{"compound": "free-standing (101) slab of tetragonal (P42/nmc) Hf0.5Zr0.5O2 with 5 cation layers", "system": "indices in the a, b, c = 3.6, 3.6, 5.2 Å setting, Hf/Zr alternating plane by plane, after adsorption of 1 HF per side per 45 Å² cell", "method": "r²SCAN+rVV10", "remark": "not checked against measurements", "in-plane surface stress τ in the direction of the 7.16 Å cell vector (positive in tension) [N/m]": 2.02, "transverse surface stress (90° to the 7.16 Å cell axis, tensile > 0) [N/m]": 3.32, "shear surface stress abs(f12) (axis 1 along the 7.16 Å lattice vector) [N/m]": 0.20}